{"compound": "PbSbAsO6", "space_group": "P312, no. 149", "system": "ε_biax = -1% in the (0001) plane", "method": "PBE", "low-frequency dielectric constant": 18.5}